We ran GFN1-xTB (tight binding) on Ti2NbVN4 (C2/m) (biaxial ε∥ = +1.6%, (100) plane) and found that its atomic volume is 8.4 A^3/atom.
We ran rigid-ion Morse (force field) on SrCaTiO4 (I4mm) (biaxial ε∥ = -3%, (001) plane) and found that its atomic volume is 12.7 A^3/atom.